{"formula": "a-InGaZnO₄ surface at a coverage of 6.9 OH/nm²", "case": "band of the symmetric W-F stretch of F bonded to W (one mode per cell) at the reacting site after the step O-WF5* + H2O → O-WF4(OH)* + HF (earlier: WF6 binds at O-H and loses F as HF), A_cell = 1.2 nm²", "xc": "r2SCAN+rVV10", "remark": "not checked against measurements; one small patch, and a learned potential made the glass; the product may have lower forms", "IR band intensity per simulation cell (electric field along the surface normal) [km/mol]": 45}
{"formula": "hydroxylated m-HfO₂(001) surface at a bridging OH coverage of 7.6 nm⁻²", "case": "band of the bend of OH bonded to two Hf (the 2nd highest in wavenumber of 4 such; one mode per cell) at the reacting site after the step O-H* + MoO2Cl2 → O-MoO2Cl* + HCl, A_cell = 1.1 nm²", "xc": "r2SCAN+rVV10", "remark": "not checked against measurements; the product may have lower forms", "IR band intensity per simulation cell (electric field along the surface normal) [km/mol]": 0.3}
{"formula": "clean Si(001)-2×1", "case": "band of the bend of SiH bonded to three Si (2 modes per cell) at the reacting site after the step SiH2Cl2(g) → SiHCl2* + H* (at the two atoms of one dimer (bare Si and bare Si)), 2.4 nm² cell", "xc": "r2SCAN+rVV10", "remark": "not checked against measurements; the product may have lower forms", "IR band intensity per simulation cell (electric field along the surface normal) [km/mol]": 0.6}
{"formula": "α-cristobalite SiO2(101) with 4.9 single silanols per nm²", "case": "band of the bend of OH bonded to Si (mixed with the Si-O stretch of OH bonded to Si; motion of the slab's own bonds; the lower in wavenumber of 2 such; one mode per cell) at the reacting site before the step Hf-O-H* + SiMe3(NMe2) → Hf-O-SiMe3* + HNMe2 (earlier: HfCl4 binds at O-H and loses Cl as HCl, then H2O replaces the grafted group's Cl with OH, releasing HCl (three times)), 1.6 nm² cell", "xc": "GGA-PBEsol", "remark": "not checked against measurements; rough, from few k-points", "IR band intensity per simulation cell (sum over both field directions parallel to the surface) [km/mol]": 70}
{"formula": "Ir(111) + 1/4 ML O (fcc hollows, 2×2)", "case": "band of the skeletal bend at CH bonded to two C and Ru (mixed with the C-C stretch of CH bonded to two C and Ru; the highest in wavenumber of 3 such; one mode per cell) at the reacting site after the step Ru(EtCp)2 → C14H17Ru* + H* (Ru(EtCp)2 dissociates at a C-H bond of an ethyl's CH3), A_cell = 1.0 nm²", "xc": "r2SCAN+rVV10", "remark": "not checked against measurements; the product may have lower forms", "IR band intensity per simulation cell (electric field along the surface normal) [km/mol]": 0.2}
{"formula": "adsorbate-free (0001) surface of the α polymorph of Al₂O₃", "case": "band of the Al-N stretch of N bonded to Al and two C (mixed with the motion of the slab's own bonds; symmetric N-C stretch of CH3 bonded to N; one mode per cell) at the reacting site after the step SiMe2(NMe2)2 → SiMe2(NMe2)* + NMe2*, A_cell = 1.4 nm²", "xc": "GGA-PBEsol", "remark": "not checked against measurements; other bonds also changed, which the equation doesn't show; the product may have lower forms; less sure, as it couples to atoms that were held; rough, from few k-points", "IR band intensity per simulation cell (sum over both field directions parallel to the surface) [km/mol]": 30}
{"formula": "Ru(0001) with 0.25 ML of O in hcp hollows, (2×2)", "case": "band of the Ru-O stretch of O bonded to C and three Ru (2 modes per cell) at the reacting site after the step MeOH → OMe* + H* (MeOH dissociates at a bond to H), A_cell = 1.0 nm²", "xc": "r2SCAN+rVV10", "remark": "not checked against measurements; the product may have lower forms", "IR band intensity per simulation cell (electric field along the surface normal) [km/mol]": 1.3}
{"formula": "β-phase Si₃N₄ (101̄0) surface with areal densities of 4.5 NH₂/nm² and 4.5 NH/nm²", "case": "band of the wag of NH2 bonded to Si (mixed with the motion of the slab's own bonds; 6 modes per cell), A_cell = 1.3 nm²", "xc": "r2SCAN+rVV10", "remark": "not checked against measurements; less sure, as it couples to atoms that were held", "IR band intensity per simulation cell (electric field along the surface normal) [km/mol]": 180}
{"formula": "(SH + H)/Ge(100)-(2×1) with one pair on every dimer and all pairs oriented alike along the row", "case": "band of the S-H stretch of SH bonded to Ge (one mode per cell) at the reacting site before the step S-H* + HfCl4 → S-HfCl3* + HCl, A_cell = 1.3 nm²", "xc": "rev-vdW-DF2", "remark": "not checked against measurements", "IR band intensity per simulation cell (electric field along the surface normal) [km/mol]": 0.0}
{"formula": "clean Si0.5Ge0.5(001)-2×1", "case": "band of the Si-Si stretch of SiH2 bonded to C and Si (mixed with the motion of the slab's own bonds; one mode per cell) at the reacting site after the step SiH3CH3(g) → SiH2CH3* + H* (at the two atoms of one dimer (bare Si and bare Si)), 2.5 nm² cell", "xc": "GGA-PBEsol", "remark": "not checked against measurements; the product may have lower forms", "IR band intensity per simulation cell (electric field along the surface normal) [km/mol]": 0.6}
{"formula": "bare wurtzite ZnO(10-10)", "case": "band of the symmetric Mo-O stretch of O bonded to Mo and three Zn (mixed with the Zn-O stretch of O bonded to Mo and three Zn; one mode per cell) at the reacting site after the step MoO2Cl2 → MoO2Cl* + Cl*, 1.3 nm² cell", "xc": "GGA-PBEsol", "remark": "not checked against measurements; the product may have lower forms; rough, from few k-points", "IR band intensity per simulation cell (sum over both field directions parallel to the surface) [km/mol]": 470}